DFT results

r²SCAN gives Sc<sub>12</sub>Co<sub>6</sub>In (Im-3) a largest atomic moment of 0.80 μB, a magnetisation of 0.03 T, a size of the spin polarisation at Fermi level of 34 % and a lead of parallel spins over the best other order of 12 meV per magnetic atom.
r²SCAN+rVV10 predicts that the Rh<sub>3</sub>Te<sub>4</sub>(20-1) surface (C2/m) has a surface energy of 0.5 J/m².
HSE06 predicts that Ba<sub>3</sub>Pb<sub>2</sub>O<sub>7</sub> (I4/mmm) has a theoretical band gap of 1.2 eV.
r²SCAN predicts that the (110) surface of CaHg3Sn (Pm-3m) has a surface energy of 0.4 J/m².
r²SCAN gives the hexagonal YGaO<sub>3</sub>(11-20) surface (P6<sub>3</sub>cm) a surface energy of 0.9 J/m².
r²SCAN predicts that a neutral Cr vacancy in Y2FeCrO6 (P21/c) (Cr-rich) has a formation energy of 6.8 eV.
r²SCAN predicts that LaIr (P63/mmc) has a shear modulus of 31 GPa and a Young's modulus of 84 GPa.
r²SCAN predicts that Sc<sub>6</sub>AsS<sub>4</sub> (Cmcm) has a formation energy of -1.8 eV per atom.
r²SCAN+rVV10 gives Nb<sub>2</sub>B (I4/mcm) a bulk modulus of 233 GPa.
r²SCAN+rVV10 gives ZrWO<sub>4</sub> (P-1) a bulk modulus of 213 GPa.
r²SCAN gives ScMgCo<sub>4</sub>B<sub>4</sub> (P4/mmm) an energy of the cheapest swap of two unlike atoms of -0.16 eV.
r²SCAN predicts that the (10-11) surface of BaSrBiSbO6 (R3) (remark: perhaps lowered by a distortion) has a surface energy of 0.8 J/m².
r²SCAN predicts that the tetragonal Mo<sub>5</sub>Si<sub>3</sub>(211) surface has a work function of 4.6 eV.
r²SCAN+rVV10 predicts that the defect chalcopyrite HgAl<sub>2</sub>Te<sub>4</sub>(100) surface has a semilocal electron affinity of 4.46 eV and a semilocal ionisation energy of 5.99 eV.
r²SCAN gives HfNi<sub>2</sub>Si<sub>2</sub> (I4/mmm) a formation energy of -0.8 eV per atom.
r²SCAN gives Ir<sub>5</sub>Be<sub>6</sub>Ga (Immm) a bulk modulus of 235 GPa.
r²SCAN predicts that Ni<sub>7</sub>Sn (P-6m2) has a formation energy of 0.0 eV per atom.
r²SCAN+rVV10 gives the (112) surface of ZnSnSb2 (I-42d) (remark: may be polar) a surface energy of 0.7 J/m².
r²SCAN+rVV10 predicts that MgZn2Te3 (Cc) has a shear modulus of 20 GPa and a Young's modulus of 52 GPa.
the study of a defect (r²SCAN+rVV10, against HSE06's band edges) predicts that interstitial Ag in beta-As2Te3 (R-3m) has a defect's formation energy in mid-gap, under the growth that favours it of 0.63 eV and an interstitial's formation energy in mid-gap, from its element of 0.50 eV.
DD-RSH-CAM with spin-orbit coupling predicts that CaGe(BO3)2 (R-3) has a theoretical band gap of 9.0 eV.
r²SCAN predicts that a dilute Se solute in Nb10C7 (C2/m) has a heat of solution of Se on C's site of 1.45 eV, a heat of solution of Se on C's site at saturation of 3.03 eV and a change of volume by one atom of Se on C's site of 12.0 Å³.
r²SCAN, against HSE06's band edges predicts that Na<sub>i</sub> in In<sub>2</sub>Si<sub>2</sub>O<sub>7</sub> (C2/m) has a defect's donor level, below the conduction-band bottom of 0.40 eV and a defect's deepest level, from the nearer band edge of 0.40 eV.
r²SCAN predicts that ordered TiGe<sub>0.25</sub>Si<sub>0.75</sub> (P2<sub>1</sub>/m) has a mean energy of a set of vacancies of 1.99 eV.